{"formula": "OH-terminated α-cristobalite SiO2(101) with 4.9 single Si-OH groups per nm²", "case": "band of the antisymmetric C-H stretch of CH3 bonded to Al (6 modes per cell) at the reacting site after the step O-SiMe3* + [AlMe2(OiPr)]2 → O-Al2Me3(OiPr)2* + SiMe4 (earlier: SiMe3(NMe2) binds at O-H and loses NMe2 as HNMe2), cell covering 1.6 square nanometres", "xc": "r2SCAN+rVV10", "remark": "such values missed their lab check in r2SCAN+rVV10; the product may have lower forms", "harmonic wavenumber of the band's lowest mode [cm-1]": 3062, "harmonic wavenumber of the band's highest mode [cm-1]": 3095, "harmonic wavenumber (as seen by a field normal to the surface) [cm-1]": 3079, "harmonic wavenumber (as seen by a field parallel to the surface) [cm-1]": 3068}
{"formula": "OH-modified Si(111) with one Si–OH bond at every surface Si atom", "case": "band of the torsion of OH bonded to Si (2 modes per cell) at the reacting site before the step O-H* + MoO2Cl2 → O-MoO2Cl* + HCl, cell covering 1.2 square nanometres", "xc": "r2SCAN+rVV10", "remark": "an idealized termination; less sure, as it couples to atoms that were held", "harmonic wavenumber of the band's lowest mode [cm-1]": 325, "harmonic wavenumber of the band's highest mode [cm-1]": 332}
{"formula": "O/Ru(0001) at θ = 1/4 ML, hcp hollow sites, (2×2)", "case": "band of the rock of CH3 bonded to N (mixed with the antisymmetric N-C stretch of CH3 bonded to N; the 2nd highest in wavenumber of 3 such; 2 modes per cell) at the reacting site after the step SiMe3(NMe2) → SiMe3* + NMe2*, cell covering 1.0 square nanometres", "xc": "r2SCAN+rVV10", "remark": "such values missed their lab check in r2SCAN+rVV10; the product may have lower forms", "harmonic wavenumber of the band's lowest mode [cm-1]": 1123, "harmonic wavenumber of the band's highest mode [cm-1]": 1136}
{"formula": "β-Si3N4(10-10) with 4.5 NH2 and 4.5 NH per nm²", "case": "band of the scissor of NH2 bonded to Si (2 modes per cell) at the reacting site before the step N-H* + SiMe3(NMe2) → N-SiMe3* + HNMe2, 1.3 nm² cell", "xc": "r2SCAN+rVV10", "remark": "such values missed their lab check in r2SCAN+rVV10", "harmonic wavenumber of the band's lowest mode [cm-1]": 1585, "harmonic wavenumber of the band's highest mode [cm-1]": 1598}